DFT results

Task: estimate the r2SCAN result for Zr6ZnIn (space group P4/mmm).
Answer: interband ε2 (0.5 eV) 67, interband ε2 (0.75 eV) 63, interband ε2 (1 eV) 52, interband ε2 (1.25 eV) 44, interband ε2 (1.5 eV) 34 and interband ε2 (2 eV) 23